Simulation summary

Hf5SnSb2 (I4/mcm), (101) surface, 12.5 Å film by r2SCAN → DOS within ~0.2 eV of EF 0.705 states/eV per atom
Ba3CaClO8Ru2 (C2/m, #12), two dopants in close proximity by PET-OMat-S (machine-learned potential) → defect pairing energy (negative when pairing is favourable) -0.580 eV
SrNiF4 (Cmc21), (010) surface, 14.3 Å film by r2SCAN+rVV10 (remark: not the ground state) → magnetization M 0.33 μ_B/atom
IrTa (P4/mmm, #123) by mBEEF → DOS within ~0.2 eV of EF 0.711 states/eV per atom, mean Fermi velocity ⟨vF⟩ 6.510 10⁵ m/s